Simulation summary

formula; system; method; remark; result
non-crystalline InGaZnO₄ carrying 6.9 OH per nm² of surface; "C atom (in C6H18N3Si; bonded to 3 H and N; one of 6 alike) of reacted SiH(NMe2)3 (split into C6H18N3Si (on O) and H (on Ga)), at a coverage of 0.86/nm²"; r²SCAN on r²SCAN+rVV10 geometries; "one small patch, and a learned potential made the glass; the surface is metastable, as it has a lower form; other products may be lower"; "Bader charge of C (ground state) 0.41 e; Bader charge of C (with the core hole, counting its charge) -0.76 e; adsorbate's gain of Bader electrons with the core hole (which overstates the charge transfer) 0.10; range of the initial-state C 1s shifts over the like atoms (highest less lowest) 0.40 eV"
InBr3 adsorbed on α-cristobalite SiO2(101) with 4.9 single silanols per nm²; coverage 0.61 per nm², intact; HSE06-D3//r²SCAN+rVV10; "the same calculation in r2SCAN+rVV10 missed its lab check; counts from the monomer, though the vapour can be largely dimers"; adsorption energy (negative if bound) -1.33 eV